DFT results

We ran r2SCAN on the Ca-P pair (Ca_{Ga}–P_{N}) in α-gallium mononitride (energetically preferred configuration in each charge state) (remark: not checked against measurements) and found that its algebraically smallest eigenvalue of P_ij, the elastic dipole tensor, in the 0 charge state (positive if the crystal expands) is 17.8 eV, its middle principal value of the elastic dipole tensor P_ij at q = 0 (positive = expands the crystal) is 36.0 eV and its largest principal value of the elastic dipole tensor in charge state 0 (positive for lattice expansion) is 36.0 eV.

When the B-Be pair (B_{C}–Be_{Si}) in 4H-carborundum (energetically preferred configuration in each charge state) is calculated with DD-r2SCAN (remark: not checked against measurements), the algebraically smallest eigenvalue of P_ij, the elastic dipole tensor, in the -2 charge state with E_F at the valence-band edge (positive if the crystal expands) is 0.3 eV, the intermediate principal double-force moment of the defect (elastic dipole, positive = expansive), charge -2, Fermi level at the top of the valence band is 5.3 eV and the highest principal component of the elastic dipole tensor, P_max (charge state -2, Fermi level at the valence band maximum, positive for expansion of the host) is 13.5 eV.

When the La-N pair (La_{Zr}–N_{O}) in monoclinic zirconium(IV) oxide (energetically preferred configuration in each charge state) is calculated with HSE06 (remark: the supercell may bias an open shell's anisotropy; not checked against measurements), the algebraically smallest eigenvalue of P_ij, the elastic dipole tensor, in the +1 charge state with E_F at the valence-band edge (positive if the crystal expands) is 14.6 eV, the intermediate principal double-force moment of the defect (elastic dipole, positive = expansive), charge +1, Fermi level at the top of the valence band is 21.9 eV and the highest principal component of the elastic dipole tensor, P_max (charge state +1, Fermi level at the valence band maximum, positive for expansion of the host) is 27.9 eV.

When Ta on Hf's site next to interstitial H in monoclinic HfO2 in P21/c (in its lowest form at each charge) is calculated with HSE06 (remark: not checked against measurements), the algebraically smallest eigenvalue of P_ij, the elastic dipole tensor, in the 0 charge state (positive if the crystal expands) is -5.6 eV, the middle principal value of the elastic dipole tensor P_ij at q = 0 (positive = expands the crystal) is -1.8 eV and the largest principal value of the elastic dipole tensor in charge state 0 (positive for lattice expansion) is 0.1 eV.

When the Hf-H pair (Hf_{Si}–H_{i}) in quartz (silicon(IV) oxide) in P3_221 (energetically preferred configuration in each charge state) is calculated with DD-r2SCAN (remark: not checked against measurements), the algebraically smallest eigenvalue of P_ij, the elastic dipole tensor, in the -1 charge state with E_F at the valence-band edge (positive if the crystal expands) is 2.9 eV, the intermediate principal double-force moment of the defect (elastic dipole, positive = expansive), charge -1, Fermi level at the top of the valence band is 7.8 eV and the highest principal component of the elastic dipole tensor, P_max (charge state -1, Fermi level at the valence band maximum, positive for expansion of the host) is 10.5 eV.

When the Al-vacancy pair (Al_{Y}–Va_{O}) in cubic yttrium sesquioxide in Ia-3 (energetically preferred configuration in each charge state) is calculated with DD-r2SCAN (remark: not checked against measurements), the algebraically smallest eigenvalue of P_ij, the elastic dipole tensor, in the 0 charge state (positive if the crystal expands) is -10.9 eV, the middle principal value of the elastic dipole tensor P_ij at q = 0 (positive = expands the crystal) is -7.1 eV and the largest principal value of the elastic dipole tensor in charge state 0 (positive for lattice expansion) is -6.3 eV.

When the C-Zr pair (C_{N}–Zr_{Al}) in wurtzite aluminium nitride (energetically preferred configuration in each charge state) is calculated with HSE06 (remark: not checked against measurements), the algebraically smallest eigenvalue of P_ij, the elastic dipole tensor, in the 0 charge state (positive if the crystal expands) is 9.2 eV, the middle principal value of the elastic dipole tensor P_ij at q = 0 (positive = expands the crystal) is 19.0 eV and the largest principal value of the elastic dipole tensor in charge state 0 (positive for lattice expansion) is 19.0 eV.

We ran HSE06 on the C-vacancy pair (C_{Si}–Va_{Si}) in β-trisilicon tetranitride (energetically preferred configuration in each charge state) (remark: the spin is unsure; the supercell may bias an open shell's anisotropy; not checked against measurements) and found that its algebraically smallest eigenvalue of P_ij, the elastic dipole tensor, in the 0 charge state (positive if the crystal expands) is -12.8 eV, its middle principal value of the elastic dipole tensor P_ij at q = 0 (positive = expands the crystal) is -10.8 eV and its largest principal value of the elastic dipole tensor in charge state 0 (positive for lattice expansion) is 15.2 eV.